Simulation summary

tetragonal Hf$_{3}$C$_{2}$N (0 0 1) (I4/mmm), 6.9 Å slab; MACE-MPA-0 (machine-learned potential); E$_{surf}$: 1.94 J m⁻²
3R-CuInO$_{2}$ (10$\bar{1}$0), 4.8 Å slab; MACE-MPA-0 (machine-learned potential); E$_{surf}$: 1.22 J m⁻²
tetragonal InSc$_{4}$N$_{5}$ (I4/mmm); r2SCAN+D3(BJ)-ATM; hole conductivity effective mass (directional harmonic mean): 0.389 m_e
rhombohedral BaCs$_{4}$Br$_{6}$ (R$\bar{3}$c); DFT-PBE; ρ$_{calc}$: 3.630 g/cc; mean nearest-neighbour distance: 3.399 Å; cell parameter a: 14.31 Å; lattice constant c: 17.77 Å; mean nearest-neighbour (NN) distance of barium for a coordination number of 6: 3.200 Å
hexagonal NbZr$_{3}$B$_{8}$ (P6/mmm); PET-MAD-S 1.6 (machine-learned potential); elastic constant C$_{44}$: 225.6 GPa; maximum zone-centre vibrational frequency of the computational cell: 716.9 cm^-1; energy relative to the composition-weighted average of ZrB$_{2}$ and NbB$_{2}$ in their P6/mmm forms: -8.708 meV atom⁻¹; Poisson's ratio (Hill): 0.127; longitudinal sound velocity v$_{l}$ (polycrystalline): 8.441 km s⁻¹; S-wave velocity of the polycrystalline material: 5.516 km s⁻¹
rock-salt ZrC (Fm-3m); DFT-PBE; cell parameter a: 4.707 Å; ρ$_{calc}$: 6.575 g/cc; mean nearest-neighbour distance: 2.354 Å; mean nearest-neighbour (NN) distance of carbon for a coordination number of 6: 2.354 Å [observed: a = 4.699 Å (NaCl type), density = 6.59 g/cm³ (B1 (NaCl))]
cubic perovskite CdRbF$_{3}$, neutral vacant Rb site (Vac$_{\mathrm{Rb}}$), supercell size: 40 atoms, reference: pure elements; DFT (LDA) (remark: doubtful: it includes the strain energy of another functional's geometry); E$_{form}$: 5.78 eV
rhombohedral AlNi (11$\bar{2}$0) (R$\bar{3}$m), 5.5 Å slab; EAM (force field); E$_{surf}$: 1.74 J m⁻²
Sn2GeSiO8 (Cmmm), Bi substituting for Sn, 1 in 4; PBE0 (remark: doubtful); net spin magnetisation per cell: 0.000 μ_B; maximum site-projected spin moment: 0.000 μ_B
orthorhombic Mo$_{2}$WSi$_{6}$ (C222), neutral antisite W on the Mo sublattice (W$_{\mathrm{Mo}}$), supercell size: 36 atoms, reference: pure elements; DFT-PBEsol; E$_{form}$: 0.59 eV
rhombohedral Li$_{6}$SbBi (R$\bar{3}$m), neutral vacant Li site (Vac$_{\mathrm{Li}}$) (next to 1 Bi, 10 Li and 3 Sb), -0.5% biaxial strain in the (0001) plane (cubic {111}), 32-atom supercell; B3LYP (remark: doubtful); net spin magnetisation per cell: 0.248 μ_B; maximum site-projected spin moment: 0.048 μ_B
KHgSb (P-6m2), In substituting for Hg, 1 in 8; DFT-r2SCAN (remark: doubtful); density of states N(E) averaged over approximately E$_{F}$ ± 0.4 eV: 0.145 states/eV per atom
rhombohedral TaTiC$_{2}$ (10$\bar{1}$0) (R$\bar{3}$m), 3.6 Å slab; DFT-PBEsol; E$_{surf}$: 3.27 J m⁻²
orthorhombic Ga$_{2}$InP$_{3}$ (0 1 0) (Imm2), 11.8 Å slab; DFT-PBE (remark: doubtful: the k-points may have missed a band edge, or a crossing of bands); CBM depth below vacuum: 4.22 eV
trigonal Sn$_{2}$MgBr$_{6}$ (P$\bar{3}$1m); PET-MAD-S 1.6+D3(BJ) (machine-learned potential); elastic constant C$_{44}$: 19.51 GPa; Poisson's ratio (Hill): 0.336; longitudinal sound velocity v$_{l}$ (polycrystalline): 3.332 km s⁻¹; S-wave velocity of the polycrystalline material: 1.656 km s⁻¹; θ$_{D}$ from elastic constants: 176.1 K
Na2CdPb (F-43m), (110) surface, 10.6 Å film; DFT-r2SCAN (remark: doubtful); density of states N(E) averaged over approximately E$_{F}$ ± 0.2 eV: 0.146 states/eV per atom